DFT-PBEsol predicts that Au3Zn7Cu (Cm) has a cell volume per atom of 14 Å^3/atom.